Simulation summary

With HSE06, we obtain for the (010) facet of HfWTi2O8 [Cmmm, #65] (10.0 Å film) a density of states within about 0.2 eV of the Fermi level of 0.320 states/eV per atom.